First-principles data

At the PBEsol ΔSCF on r2SCAN geometries level, the Si_Hf-Nb_Hf complex in monoclinic HfO₂ (charge +1, atom: Nb with 7 O at 1.94 to 2.25 Å, part of the defect) (remark: such values missed their lab check, which had only other elements) shows a core-level Nb 3d binding-energy shift (relative to Nb on Hf's site at charge +1) of -0.32 eV.